| formula | space group | system | method | remark | result |
|---|---|---|---|---|---|
| HfSi$_3$C$_2$Ge$_2$ | #156 | - | LDA | - | average DOS within approximately ±0.2 eV of the Fermi level 0.336 states/eV per atom |
| La2NiInSb4 | P-4m2 | - | PBEsol | - | average DOS within approximately ±0.2 eV of the Fermi level 0.282 states/eV per atom |
| MoReSe$_4$ | - | 2D sheet | LDA | - | average DOS within approximately ±0.2 eV of the Fermi level 0.412 states/eV per atom |
| NbMoS$_3$Se | #156 | - | LDA | - | average DOS within approximately ±0.2 eV of the Fermi level 0.454 states/eV per atom |
| ε-FeSi-type nickel monosilicide | - | +0.8% (001) biaxial strain | LDA | - | average DOS within approximately ±0.2 eV of the Fermi level 0.315 states/eV per atom; energy relative to the unstrained structure 0.653 meV per atom; mean in-plane normal stress in the tension-positive convention 1.003 GPa |
| Eu$_3$CoO$_4$ | #221 | - | r2SCAN | - | average DOS within approximately ±0.2 eV of the Fermi level 1.200 states/eV per atom; spin polarization near the Fermi level 82.59 %; maximum spin magnetic moment on a single atom 6.470 Bohr magnetons |
| AcH$_2$ (actinium dihydride) | #225 | - | r2SCAN | - | average DOS within approximately ±0.2 eV of the Fermi level 0.288 states/eV per atom; average v$_F$ 5.969 10⁵ m/s |
| BiVTe$_4$ | #187 | - | LDA | - | average DOS within approximately ±0.2 eV of the Fermi level 0.739 states/eV per atom; spin polarization near the Fermi level -20.40 %; maximum spin magnetic moment on a single atom 0.565 Bohr magnetons |
| HfTi$_2$NiSi$_4$ | #6 | -1% (010) biaxial strain | PBEsol | - | average DOS within approximately ±0.2 eV of the Fermi level 0.529 states/eV per atom; energy relative to the unstrained structure 2.212 meV per atom; mean in-plane normal stress in the tension-positive convention -2.397 GPa |
| YGa$_2$ | #191 | - | r2SCAN | - | average DOS within approximately ±0.2 eV of the Fermi level 0.354 states/eV per atom; average v$_F$ 6.880 10⁵ m/s |
| ε-Fe2N-type tungsten semicarbide | - | -1.5% (0001) biaxial strain | r2SCAN | - | average DOS within approximately ±0.2 eV of the Fermi level 0.535 states/eV per atom; energy relative to the unstrained structure 9.007 meV per atom; mean in-plane normal stress in the tension-positive convention -7.783 GPa |
| NbWO$_4$ | #65 | at 2 gigapascals | RPBE | - | average DOS within approximately ±0.2 eV of the Fermi level 0.504 states/eV per atom |
| Hf$_2$CuAl$_3$ | #8 | -1% (001) biaxial strain | PBEsol | - | average DOS within approximately ±0.2 eV of the Fermi level 0.376 states/eV per atom; energy relative to the unstrained structure 2.920 meV per atom; mean in-plane normal stress in the tension-positive convention -2.708 GPa |
| PdCoSi4 | P4/mmm | +0.75% biaxial strain in the (001) plane | PBEsol | - | average DOS within approximately ±0.2 eV of the Fermi level 0.213 states/eV per atom; energy relative to the unstrained structure 0.714 meV per atom; mean in-plane normal stress in the tension-positive convention 0.906 GPa |
| Hg3Ag3P2 | Pmmm | - | r2SCAN | - | average DOS within approximately ±0.2 eV of the Fermi level 0.325 states/eV per atom |
| BaGe (barium monogermanide) | #63 | - | PBE+D3(BJ) | - | average DOS within approximately ±0.2 eV of the Fermi level 0.326 states/eV per atom; average v$_F$ 3.911 10⁵ m/s |
| NaTiS$_2$ (sodium titanium disulfide) | #166 | - | PBEsol | - | average DOS within approximately ±0.2 eV of the Fermi level 0.597 states/eV per atom; average v$_F$ 3.203 10⁵ m/s |
| NbPtS4 | P2/m | - | LDA | - | average DOS within approximately ±0.2 eV of the Fermi level 0.603 states/eV per atom |
| Sr2TiNbO6 | P4/mmm | - | PBE | doubtful: the k-mesh, or the interpolation on it, may be too coarse | average DOS within approximately ±0.2 eV of the Fermi level 0.210 states/eV per atom |
| Ta$_2$W$_2$C$_3$N | #42 | - | PBE | - | average DOS within approximately ±0.2 eV of the Fermi level 0.382 states/eV per atom |
| RhAl (rhodium aluminide) | #156 | fixed RhCo cell | PBE | - | average DOS within approximately ±0.2 eV of the Fermi level 0.626 states/eV per atom; average v$_F$ 5.136 10⁵ m/s |
| TiNi$_3$Al$_2$ | #164 | - | PBE | - | average DOS within approximately ±0.2 eV of the Fermi level 0.387 states/eV per atom |
| Sr$_2$In$_2$SnPb | #156 | - | r2SCAN | - | average DOS within approximately ±0.2 eV of the Fermi level 0.270 states/eV per atom |
| La2NiZnSb4 | P-4m2 | at 8 GPa | r2SCAN | - | average DOS within approximately ±0.2 eV of the Fermi level 0.285 states/eV per atom |
| PtNi$_3$Ga$_4$ | #65 | - | PBEsol | - | average DOS within approximately ±0.2 eV of the Fermi level 0.443 states/eV per atom |
| ZrNb2CN2 | Immm | on the lattice of TaNb2CN2 | LDA | - | average DOS within approximately ±0.2 eV of the Fermi level 0.380 states/eV per atom |
| SnZrTaSe$_6$ | - | 2D sheet | SCAN | - | average DOS within approximately ±0.2 eV of the Fermi level 0.245 states/eV per atom |
| W$_2$O$_3$Te$_3$ | #35 | at 4 gigapascals | PBE | doubtful | average DOS within approximately ±0.2 eV of the Fermi level 0.089 states/eV per atom |
| K$_2$AgCoF$_6$ | #225 | +1% (001) biaxial strain | PBE | doubtful: the cells may differ in a second way, such as a distortion that only some of them made, so their differences needn't come from the stated change | average DOS within approximately ±0.2 eV of the Fermi level 0.683 states/eV per atom; spin polarization near the Fermi level -57.65 %; maximum spin magnetic moment on a single atom 2.703 Bohr magnetons; energy relative to the unstrained structure -5.492 meV per atom; mean in-plane normal stress in the tension-positive convention 0.613 GPa |
| FeBiI | #31 | - | PBE | - | average DOS within approximately ±0.2 eV of the Fermi level 0.644 states/eV per atom; spin polarization near the Fermi level -46.17 %; maximum spin magnetic moment on a single atom 1.926 Bohr magnetons |
| Au$_2$CuInSn | #156 | -1.5% (11-20) biaxial strain | revPBE | - | average DOS within approximately ±0.2 eV of the Fermi level 0.300 states/eV per atom |
| SrHfBr$_2$ | #164 | - | PBEsol | - | average DOS within approximately ±0.2 eV of the Fermi level 0.459 states/eV per atom; average v$_F$ 3.139 10⁵ m/s |